Calculated properties

TiLi4O4 [Cmcm, No. 63] / r2SCAN+rVV10 / atomic volume 9.8 Å3/atom